Calculated properties

According to MACE-MPA-0 (machine-learned potential), Pt3Pd3S11Cl (space group Cm) (close pair) (remark: doubtful: it includes the strain energy of another functional's geometry) has an E_int of the pair (< 0 for attraction) of 0.227 eV.
At the SOGGA level, the (001) surface of YbNiGa (space group Pnma) (14.7 Å film) shows an average DOS within approximately ±0.2 eV of the Fermi level of 0.633 states/eV per atom.
According to PBEsol, a CaRh2GaGe(1 0 0) slab (space group I4mm) (4.2 Å film) has a specific surface energy of 1.57 J m-2.
According to r2SCAN, a neutral Ag vacancy (VAg) in CaLaAgSe3 (space group P2_1/m) (24-atom cell, from the pure elements) has a formation energy E_f of 0.91 eV.